Simulation summary

Crystal & Case & Functional & Remark & Log10 of the reaction probability per collision (250 °C) \\
\hline
Si(100)-(2×1), with one OH and one H on each dimer, and every OH on the same side of the row & reaction O-[C3H9Si]* + Ru(EtCp)2 → O-Ru(EtCp)* + [C3H9Si]EtCp (Ru(EtCp)2 = bis(ethylcyclopentadienyl)ruthenium) at a full inhibitor layer of (dimethylamino)trimethylsilane (bound by SiMe3(NMe2) + H* → SiC3H9* + C2H7N; 3.4 per nm²), 1.18 nm² cell, gas at 10 Pa & transition-state theory on optB88-vdW//r²SCAN+rVV10 & not checked against measurements; from a constrained structure, not a true saddle; with estimated vibrations & -64.6 \\